dangling bond of N3≡Si• type near the GaN(11̄00)/Si₃N₄ interface, 5.0 Å into the amorphous Si3N4 from interface 2, total charge 0, reaction: Si• + H2 → Si-H + H
functional: LC-ωPBE
remark: one path at one site in one model; the bonds that change differ from those named; an end point may not be fully relaxed; not checked against measurements
ΔE_rxn (separated reactants → separated products): 0.65 eV

Si₀.₅Ge₀.₅(100)-(2×1):Cl with one Cl per dimer atom, surface Ge atom (bonded to 2 Cl, Si and Ge; 2.1 Å below the adsorbate-free surface's top heavy atom) beside intact adsorbed O2, surface coverage 0.82 nm⁻²
functional: r2SCAN on r2SCAN+rVV10 geometries
remark: one random arrangement of the alloy; at best metastable, as a reacted form is lower; a bond of the surface opens; less sure, as electrons probably drifted into a level that the hole pulls down
final-state partial charge on Ge from Bader analysis, including the charge of the core hole: 0.34 e